Calculated properties

Crystal & Space group & Functional & Mixing energy relative to Co$_{2}$Si and Co$_{2}$Ge in the Pnma structure [meV per atom] \\
\hline
ordered Co$_{2}$Si$_{0.25}$Ge$_{0.75}$ & Pm, monoclinic & SevenNet-l3i5 (machine-learned potential) & 4.764 \\